Computed values

When BiBr (C2/m) is calculated with vdW-DF-cx, the volume is 34.3 Å³ per atom.
We ran r2SCAN+rVV10 on Ba2CuO3 (barium copper oxide) (Immm) and found that its largest atomic moment is 0.41 μB, its magnetisation is 0.00 T and its lead of parallel spins over the best other order is -50 meV per magnetic atom.
When Sr2ZrReO6 (strontium zirconium rhenium oxide) (P21/c) is calculated with DFT (r2SCAN), the largest atomic moment is 1.23 μB, the magnetisation is 0.00 T and the lead of parallel spins over the best other order is -437 meV per magnetic atom.
When F6 Li1 Rb1 Si1 (P-31c) is calculated with DFT (r2SCAN), the volume is 14.6 Å³ per atom.
When NaBi3O4Br2 (Amm2) is calculated with r2SCANh, the net magnetic moment is 0.00 μB per atom.
When Ba1 O8 P2 Zn2 (P321) is calculated with DFT (r2SCAN), the net magnetic moment is 0.00 μB per atom.
We ran r2SCAN+rVV10 on Nb2 P1 Te2 (R-3m) and found that its volume is 22.6 Å³ per atom.
When POI3 (C2) is calculated with optB86b-vdW, the formation energy is -0.44 eV per atom.
In experiments on Mg3As2 (cubic, Ia-3), the formation enthalpy is -421 kJ/mol. We ran DFT (r2SCAN) on beta-trimagnesium diarsenide and found that its formation energy is -0.77 eV per atom.
When BaCaCl4 (C2/c) (compare: mixture) is calculated with DFT (LDA), the volume in LDA is 27.76 Å³ per atom and the formation energy in LDA is -2.708 eV per atom.
When Tl2BrCl (Fm-3m) is calculated with DFT (r2SCAN), the volume is 30.1 Å³ per atom.
When Co2 I1 O6 (R3) is calculated with hybrid DFT (HSE06), the computed least direct gap is 3.02 eV.
When AgBiSe2 (P-3m1) is measured, the formation enthalpy is -94.1 kJ/mol (298 K, EMF). We ran r2SCAN+rVV10 on AgBiSe2 (silver bismuth diselenide) (P63mc) and found that its formation energy is -0.30 eV per atom.
When intermetallic Li2AuSn (F-43m) is calculated with DFT (r2SCAN), the shear modulus is 28 GPa and the Young's modulus is 73 GPa.
When Ba2Cu2Cd2S5 (barium copper cadmium sulfide) (C2/m) is calculated with hybrid DFT (HSE06), the formation energy is -1.21 eV per atom.
We ran DFT (r2SCAN) on intermetallic Ti3FeCo2 (P-3m1) and found that its net magnetic moment is 0.30 μB per atom.
We ran DFT (r2SCAN) on As1 Os1 P1 (Pmn21) and found that its net magnetic moment is 0.00 μB per atom.
We ran hybrid DFT (HSE06) on RbAuBr3 (rubidium gold bromide) (I4/mmm) and found that its computed least direct gap is 0.62 eV.
We ran r2SCAN+U on Zn2FeAl3O8 (zinc iron aluminum oxide) (R-3m) and found that its density is 4.81 g/cm³ and its energy above competing phases is 10 meV/atom.
We ran DFT-PBE on CrPdAs (chromium palladium arsenide) (P4/nmm) and found that its formation energy is -0.13 eV per atom.
We ran DFT-PBE on Rb2SiAs2 (Ibam) and found that its volume is 33.5 Å³ per atom.
When MnAu2Zn (B2, Pm-3m) is measured, the saturation moment per atom is 1.15 μB. We ran DFT (r2SCAN) on intermetallic MnAu2Zn (Fm-3m) and found that its net magnetic moment is 1.07 μB per atom.
When Te11Cl2 (C2) (scheme: MBD, parts: molecules) is calculated with PBE+MBD, the volume in PBE+MBD is 33.34 Å³ per atom.
We ran DFT (r2SCAN) on Na2RuTaO6 (sodium ruthenium tantalum oxide) (Fm-3m) and found that its net magnetic moment is 0.00 μB per atom.